Computed values

* amorphous In-Ga-Zn oxide (In:Ga:Zn = 2:2:1), O atom (bonded to 2 Ga and 1 Zn; 2.73 Å from the defect) at interstitial H (charge +1; as a hydroxyl; nearest metals In at 2.6 Å, Ga at 2.6 Å, In at 2.7 Å, Ga at 2.7 Å and Ga at 3.0 Å): HSE06 on r2SCAN geometries (remark: such values missed their lab check; a learned potential made the glass) quadrupole coupling C_Q of ¹⁷O 5.35 MHz
* non-crystalline InGaZnO4, O atom (bonded to 1 In, 1 Ga and 2 Zn; 3.33 Å from the defect) at interstitial H (charge -1; as H on metal; nearest metals Zn at 1.7 Å, Zn at 1.7 Å, In at 2.6 Å, Ga at 3.3 Å and Zn at 3.3 Å): HSE06 on r2SCAN geometries (remark: such values missed their lab check; a learned potential made the glass; usually not the lowest form at this charge) quadrupole coupling C_Q of ¹⁷O 2.18 MHz
* amorphous multicomponent oxide with In, Ga and Zn cations in a mole ratio of 1:1:4, O atom (bonded to 1 Ga and 3 Zn; to 1 Ga and 2 Zn without the defect; 2.60 Å from the defect) at an O vacancy holding two H (charge 0; as two H on metals; the missing O was bonded to 2 Ga and 1 Zn; nearest metals Zn at 1.9 Å, Ga at 1.9 Å, Ga at 2.1 Å, Ga at 3.0 Å and Ga at 3.1 Å): r²SCAN (remark: such values missed their lab check; a learned potential made the glass; includes a lasting rearrangement of the glass) quadrupole coupling C_Q of ¹⁷O -3.81 MHz, field-gradient asymmetry η 0.70
* amorphous multicomponent oxide with In, Ga and Zn cations in a mole ratio of 3:1:2, O atom (bonded to 1 In and 2 Ga; 2.85 Å from the defect) at an O vacancy holding two H (charge 0; as two H on metals; the missing O was bonded to 1 In, 1 Ga and 2 Zn; nearest metals Zn at 1.9 Å, Ga at 1.9 Å, Zn at 2.2 Å, In at 2.8 Å and Ga at 3.4 Å): r²SCAN (remark: such values missed their lab check; a learned potential made the glass) quadrupole coupling C_Q of ¹⁷O 6.17 MHz, field-gradient asymmetry η 0.53
* non-crystalline In-Zn oxide of metal composition In:Zn = 1:1, O atom (bonded to 2 In and 1 Zn at 1.93 to 2.13 Å), no defects, quench #3: r2SCAN with semicore states (remark: such values missed their lab check; a learned potential made the glass) quadrupole coupling C_Q of ¹⁷O 5.26 MHz
* amorphous In-Ga-Zn oxide (In:Ga:Zn = 4:2:3), O atom (bonded to 2 In and 1 Ga; 3.64 Å from the defect) at an O vacancy holding two H (charge +2; as one H on metal and a hydroxyl; the missing O was bonded to 3 In and 1 Zn; nearest metals In at 2.0 Å, Zn at 2.1 Å, In at 2.3 Å, In at 2.7 Å and Ga at 3.1 Å): HSE06 on r2SCAN geometries (remark: such values missed their lab check; a learned potential made the glass) quadrupole coupling C_Q of ¹⁷O 4.24 MHz
* amorphous multicomponent oxide with In, Ga and Zn cations in a mole ratio of 3:1:1, O atom (bonded to 2 In and 1 Zn; 3.21 Å from the defect) at an O vacancy (charge +2; the missing O was bonded to 3 In; nearest metals In at 2.6 Å, In at 2.6 Å, In at 2.7 Å, In at 3.1 Å and In at 3.5 Å): HSE06 on r2SCAN geometries (remark: such values missed their lab check; a learned potential made the glass) quadrupole coupling C_Q of ¹⁷O 4.48 MHz
* amorphous multicomponent oxide with In, Ga and Zn cations in a mole ratio of 4:1:1, O atom (bonded to 3 In and 1 Ga at 1.89 to 2.40 Å), no defects, quench #4: r2SCAN with semicore states (remark: such values missed their lab check; a learned potential made the glass) quadrupole coupling C_Q of ¹⁷O -1.73 MHz
* amorphous multicomponent oxide with In, Ga and Zn cations in a mole ratio of 3:2:1, O atom (bonded to 1 In and 2 Ga at 1.85 to 2.09 Å), no defects, quench #1: HSE06 on r2SCAN geometries (remark: such values missed their lab check; a learned potential made the glass) quadrupole coupling C_Q of ¹⁷O 4.18 MHz
* amorphous In-Ga oxide (In:Ga = 2:1), O atom (bonded to 3 In and 1 Ga at 2.06 to 2.13 Å), defect-free, quenched sample 2: r²SCAN (remark: such values missed their lab check; a learned potential made the glass) quadrupole coupling C_Q of ¹⁷O 1.27 MHz, field-gradient asymmetry η 0.28
* amorphous multicomponent oxide with In, Ga and Zn cations in a mole ratio of 10:1:1, O atom (bonded to 2 In and 1 Zn; to 3 In and 1 Zn without the defect; 3.51 Å from the defect) at interstitial H (charge -1; as a hydroxyl; nearest metals In at 2.4 Å, In at 2.5 Å, In at 2.6 Å, In at 2.7 Å and In at 2.9 Å): LAK on r2SCAN geometries (remark: such values missed their lab check; a learned potential made the glass; the structure isn't a minimum in HSE06; it may ionize in a larger cell; metals trap two of the electrons, and in HSE06 such forms are almost never as stable as charge +1; includes a lasting rearrangement of the glass) quadrupole coupling C_Q of ¹⁷O 4.49 MHz
* amorphous Ga2O3, O atom (bonded to 3 Ga; 3.91 Å from the defect) at an O vacancy (charge +2; the missing O was bonded to 4 Ga; nearest metals Ga at 2.1 Å, Ga at 2.2 Å, Ga at 2.3 Å, Ga at 2.4 Å and Ga at 3.3 Å): LAK on r2SCAN geometries (remark: such values missed their lab check; a learned potential made the glass) quadrupole coupling C_Q of ¹⁷O 5.46 MHz
* amorphous Ga-Zn oxide (Ga:Zn = 5:1), O atom (bonded to 3 Ga; 2.60 Å from the defect) at an O vacancy holding one H (charge -1; as H on metal; the missing O was bonded to 3 Ga; nearest metals Ga at 1.5 Å, Ga at 1.7 Å, Ga at 2.1 Å, Ga at 3.2 Å and Ga at 3.4 Å): LAK on r2SCAN geometries (remark: such values missed their lab check; a learned potential made the glass; metals trap two of the electrons, and in HSE06 such forms are almost never as stable as charge +1) quadrupole coupling C_Q of ¹⁷O 5.37 MHz
* amorphous In-Ga oxide (In:Ga = 1:2), O atom (bonded to 1 In and 2 Ga at 1.83 to 2.12 Å), defect-free, quenched sample 1: r²SCAN (remark: such values missed their lab check; a learned potential made the glass) quadrupole coupling C_Q of ¹⁷O 5.97 MHz, field-gradient asymmetry η 0.11
* amorphous multicomponent oxide with In, Ga and Zn cations in a mole ratio of 2:1:1, O atom (bonded to 1 Ga and 2 Zn; 3.38 Å from the defect) at an O vacancy (charge +2; the missing O was bonded to 1 In and 2 Ga; nearest metals In at 2.0 Å, Ga at 2.6 Å, Ga at 2.7 Å, Zn at 3.1 Å and Zn at 3.3 Å): HSE06 on r2SCAN geometries (remark: such values missed their lab check; a learned potential made the glass) quadrupole coupling C_Q of ¹⁷O 4.93 MHz
* amorphous In-Ga oxide (In:Ga = 1:5), O atom (bonded to 1 In and 2 Ga at 1.88 to 2.13 Å) (the lower in coupling of 2 such), defect-free, quenched sample 2: r²SCAN (remark: such values missed their lab check; a learned potential made the glass) quadrupole coupling C_Q of ¹⁷O 5.27 MHz, field-gradient asymmetry η 0.38
* amorphous multicomponent oxide with In, Ga and Zn cations in a mole ratio of 1:2:1, O atom (bonded to 1 In, 1 Ga and 1 Zn at 1.79 to 2.11 Å), no defects, quench #4: HSE06 on r2SCAN geometries (remark: such values missed their lab check; a learned potential made the glass) quadrupole coupling C_Q of ¹⁷O 4.99 MHz
* non-crystalline In-Zn oxide of metal composition In:Zn = 1:5, O atom (bonded to 2 In and 2 Zn; 2.76 Å from the defect) at an O vacancy holding two H (charge 0; as two H on metals; the missing O was bonded to 3 In; nearest metals In at 2.0 Å, In at 2.3 Å, In at 2.8 Å, Zn at 3.5 Å and Zn at 3.6 Å): HSE06 on r2SCAN geometries (remark: such values missed their lab check; a learned potential made the glass) quadrupole coupling C_Q of ¹⁷O 1.67 MHz
* non-crystalline In-Ga oxide of metal composition In:Ga = 3:1, O atom (bonded to 1 In and 2 Ga at 1.86 to 2.11 Å), no defects, quench #4: r²SCAN (remark: such values missed their lab check; a learned potential made the glass) quadrupole coupling C_Q of ¹⁷O 3.07 MHz, field-gradient asymmetry η 0.45
* non-crystalline In-Zn oxide of metal composition In:Zn = 1:2, O atom (bonded to 3 In and 1 Zn; 2.60 Å from the defect) at an O vacancy holding one H (charge -1; as H on metal; the missing O was bonded to 4 In; nearest metals In at 1.9 Å, In at 2.2 Å, In at 2.3 Å, In at 2.7 Å and Zn at 2.9 Å): HSE06 on r2SCAN geometries (remark: such values missed their lab check; a learned potential made the glass; it may ionize in a larger cell; metals trap two of the electrons, and in HSE06 such forms are almost never as stable as charge +1) quadrupole coupling C_Q of ¹⁷O 2.21 MHz
* amorphous multicomponent oxide with In, Ga and Zn cations in a mole ratio of 5:1:6, O atom (bonded to 4 In; 3.10 Å from the defect) at an O vacancy holding two H (charge +2; as one H on metal and a hydroxyl; the missing O was bonded to 3 In; nearest metals In at 2.0 Å, In at 2.3 Å, In at 2.6 Å, In at 2.9 Å and In at 3.3 Å): HSE06 on r2SCAN geometries (remark: such values missed their lab check; a learned potential made the glass) quadrupole coupling C_Q of ¹⁷O 1.45 MHz
* amorphous multicomponent oxide with In, Ga and Zn cations in a mole ratio of 1:1:2, O atom (bonded to 2 Ga and 1 Zn; 3.08 Å from the defect) at interstitial H (charge +1; as a hydroxyl; nearest metals Zn at 2.2 Å, Zn at 2.5 Å, In at 2.6 Å, In at 2.8 Å and In at 2.8 Å): LAK on r2SCAN geometries (remark: such values missed their lab check; a learned potential made the glass) quadrupole coupling C_Q of ¹⁷O 5.10 MHz
* non-crystalline In2O3, O atom (bonded to 3 In; to 4 In without the defect; 2.15 Å from the defect) at interstitial H (charge -1; as a hydroxyl; nearest metals In at 2.7 Å, In at 2.9 Å, In at 2.9 Å, In at 3.0 Å and In at 3.2 Å): LAK on r2SCAN geometries (remark: such values missed their lab check; a learned potential made the glass; the structure isn't a minimum in HSE06; it may ionize in a larger cell; metals trap two of the electrons, and in HSE06 such forms are almost never as stable as charge +1; includes a lasting rearrangement of the glass) quadrupole coupling C_Q of ¹⁷O 3.63 MHz
* non-crystalline In-Zn oxide of metal composition In:Zn = 5:1, O atom (bonded to 3 In; 3.35 Å from the defect) at an O vacancy (charge 0; the missing O was bonded to 4 In; nearest metals In at 2.1 Å, In at 2.2 Å, In at 2.6 Å, In at 2.7 Å and Zn at 3.3 Å): LAK on r2SCAN geometries (remark: such values missed their lab check; a learned potential made the glass; the structure isn't a minimum in HSE06) quadrupole coupling C_Q of ¹⁷O 3.70 MHz
* amorphous multicomponent oxide with In, Ga and Zn cations in a mole ratio of 1:3:2, O atom (bonded to 1 In, 1 Ga and 1 Zn; 2.87 Å from the defect) at an O vacancy holding one H (charge +1; as H on metal; the missing O was bonded to 2 In, 1 Ga and 1 Zn; nearest metals In at 2.1 Å, In at 2.2 Å, Ga at 2.2 Å, Zn at 2.6 Å and Zn at 3.6 Å): LAK on r2SCAN geometries (remark: such values missed their lab check; a learned potential made the glass) quadrupole coupling C_Q of ¹⁷O 4.16 MHz